Simulation summary

CaBi2SO3 (Cm) / SevenNet-0 (machine-learned potential) / maximum zone-centre vibrational frequency of the computational cell 447.9 cm^-1